{"compound": "bare α-Al2O3(0001)", "system": "surface Al atom (bonded to 3 O, and to I of the adsorbate; 0.5 Å above the adsorbate-free surface's top heavy atom) beside reacted TiI4 (split into I3Ti (on Al and O) and I (on Al)), coverage 0.73 per nm²", "method": "HSE06 ΔSCF on r2SCAN+rVV10 geometries", "remark": "its lab check passed, but had no case like this; other products may be lower", "XPS chemical shift of Al 2p3/2 from the substrate component [eV]": -0.88}
{"compound": "the gas-phase dissociative electron attachment e⁻ + RuCl3(NH2) → RuCl3 + NH2⁻", "method": "ωB97M-V//ωB97X-D3(BJ)", "remark": "not checked against measurements", "thermodynamic threshold energy at 0 K [eV]": 1.79}
{"compound": "Σ77 (8-23)[11-2] symmetric tilt grain boundary in CsCl-type NiAl", "method": "PBEsol", "remark": "not checked against measurements", "grain boundary energy [J/m2]": 1.193}
{"compound": "gaseous InH(OH)2⁺", "system": "doublet, rearranged, cation of: hydridodihydroxoindium", "method": "ωB97X-D3(BJ)", "zero-point energy [eV]": 1.009, "minimum harmonic frequency ω_min [cm⁻¹]": 109, "largest harmonic wavenumber [cm⁻¹]": 3876}
{"compound": "ordered In0.125Al0.875N", "space_group": "Cm, monoclinic", "system": "oxygen interstitial defect, an ordered alloy", "method": "DD-RSH-CAM", "remark": "a lower state may be missing; this method missed its lab check on levels", "zero-phonon line for electron capture in charge state +1 [eV]": 3.28, "reorganisation energy λ for electron capture by a centre of charge +1 [eV]": 1.00, "mean energy of the phonons coupled to electron capture by a center of charge +1 [meV]": 102, "classical barrier for nonradiative electron capture in the +1 charge state [eV]": 1.29, "vertical emission energy for radiative electron capture by the +1 state [eV]": 2.28, "luminescence band width at room temperature for capture of an electron by the defect with charge +1 [eV]": 0.77}
{"compound": "reaction Sc(Me-amd)3* + H* → Sc(Me-amd)2* + HMe-amd* on Al/Sc-terminated Al3Sc(111)", "system": "HMe-amd: N,N'-dimethylacetamidine, Me-amd: N,N'-dimethylacetamidinate", "method": "RPBE//rev-vdW-DF2", "remark": "the saddle is only one stage's, and another may be higher; DFT didn't follow the whole path", "reaction barrier referenced to the separately adsorbed reactants [eV]": 1.25}
{"compound": "amorphous InGaZnO4 (a-InGaZnO4)", "system": "O atom (of a hydroxyl; neighbours Ga at 2.09 Å (which has 5 O), In at 2.11 Å (5 O), Zn at 2.23 Å (5 O); H at 0.991 Å; 0.99 Å from the defect) at interstitial H (charge +1; as a hydroxyl; nearest metals In at 2.5 Å, Ga at 2.6 Å, Ga at 2.7 Å, Zn at 2.7 Å and In at 3.0 Å), 1 eV broadening, energy scale calibrated to ZnO's measured peak", "method": "LAK with a full core hole on r2SCAN geometries", "remark": "such values missed their lab check; a learned potential made the glass", "O K-edge absorption onset at a cross section of 0.25 Mb [eV]": 533.18, "center of mass of the O K-edge XAS spectrum between 528 and 548 eV [eV]": 539.22, "O K-edge NEXAFS peak position (1st of 2) [eV]": 536.6, "O K-edge absorption peak energy (2nd of 2 peaks) [eV]": 538.8}
{"compound": "Cu substituting for Si at the Σ5 (310)[001] symmetric tilt grain boundary in diamond-cubic Si", "system": "substituting for Si 0.4 Å from the boundary plane, charge 0, one solute atom per 0.94 nm²", "method": "r2SCAN", "remark": "not checked against measurements", "E_seg relative to a substitutional site in bulk Si (negative if bound) [eV]": -0.22}
{"compound": "H-terminated Si0.5Ge0.5(100)-(2×1) (one H per dimer atom)", "system": "reaction Ge-H* + Ru(tmm)(CO)3 → Ge-Ru(CO)3(tmm·H)* (Ru(tmm)(CO)3 = tricarbonyl(trimethylenemethane)ruthenium), 1.22 nm² cell", "method": "ωB97M-V//r2SCAN+rVV10", "remark": "not checked against measurements; one random arrangement of the alloy", "energy of the adsorbed products relative to the separated reactants [eV]": -1.23}
{"compound": "HF-mediated Si–Ge bond scission in the SiGe model cluster SiH(GeH3)2-GeH3 in water", "system": "3 further explicit waters, etchant at 1 mol/L, associative path", "method": "PBE0-D3(BJ)/SMD//B3LYP-D4", "remark": "this method missed its lab check; ωB97M-V's barriers for Ge and SiGe are far above those from measured etch rates", "Δ‡G at 25 °C (greatest increase from the reactants or any preceding local minimum) [kJ mol⁻¹]": 110.5, "decadic logarithm of the Eyring–Polanyi rate per bond in s⁻¹ at 25 °C with etchant at 1 mol dm⁻³": -6.6}
{"compound": "gas-phase reaction W(CO)5(NH3) → W(CO)5 + NH3", "method": "CCSD(T)//PBE0-D3(BJ)", "bond dissociation enthalpy, ΔH_298 [kJ mol⁻¹]": 137.3}
{"compound": "wurtzite GaN co-doped with Zn (16.7% of cation sites) and Sn (16.7% of cation sites)", "system": "stress-free, one quasi-random Ga32Zn8Sn8N48 cell", "method": "PBEsol", "remark": "not checked against measurements; the gap is narrow, which makes responses unsure", "thickness-mode electromechanical coupling coefficient kt² [%]": 2.0}
{"compound": "adsorbed N2O on Co(0001)", "method": "rev-vdW-DF2", "remark": "this method missed its lab check on binding energies; some starts fell apart, so it may be short-lived", "harmonic-oscillator adsorption free energy at 10 Pa, 200 °C [eV]": 0.34, "harmonic-oscillator adsorption free energy at 10 Pa, 300 °C [eV]": 0.59, "harmonic-oscillator adsorption free energy at 10 Pa, 400 °C [eV]": 0.83}
{"compound": "amorphous Si28B6P4O75 (BPSG, 3 B : 2 P : 14 Si)", "system": "one CH4 molecule, at one cell's bottleneck, in a ring of 5 Si, 1 B, 1 P and 7 O atoms, centred 1.93 Å from the nearest atom of the undisturbed glass, closest contact H to O 2.10 Å", "method": "PBE0-D3(BJ) on r2SCAN+rVV10 geometries", "remark": "not checked against measurements; the glass is a bond-switching model", "permeation barrier (highest point on the lowest-barrier path through the glass, relative to the free gas) [eV]": 1.31, "diffusion energy barrier ΔE_diff (top of the easiest pathway through the glass, with the lowest-energy site as zero) [eV]": 1.51}
{"compound": "aqueous cleavage of the Si-N bond of SiH2(NH2)-NHSiH3 (a cluster model of hydrogen-rich nitride or polysilazane) by F⁻", "system": "3 further explicit waters, etchant at 1 mol/L, associative path", "method": "PBE0-D3(BJ)/SMD//B3LYP-D4", "remark": "this method missed its lab check; the change with temperature is unreliable; ωB97M-V's Si-N barriers are far below those from measured etch rates", "decadic logarithm of the Eyring–Polanyi rate per bond in s⁻¹ at 80 °C with etchant at 1 mol dm⁻³": 0.5}
{"compound": "gaseous BMe2I", "system": "name: iododimethylborane", "method": "binary-encounter-Bethe (BEB) theory on Hartree-Fock orbitals with an ωB97M-V threshold", "remark": "not checked against measurements", "maximum total electron-impact ionization cross section [Å²]": 12.9, "electron energy at the peak of the ionisation cross section [eV]": 64}